Calculated properties

HSEsol run on LiRhSe2 (P-3m1) finished: calculated energy gap = 1.28 eV